DFT results

Crystal; Symmetry; Method; Remark; Energy of mixing from Li2BeSn and Li2BeGe in the F-43m structure [meV/atom]
ordered Li₂BeSn₀.₇₅Ge₀.₂₅; P4̄3m, no. 215; rSCAN; doubtful: it includes the strain energy of another functional's geometry; 8.301
ordered Li₂BeSn₀.₅Ge₀.₅; P4̄m2, no. 115; RPA@r2SCAN; -; 12.11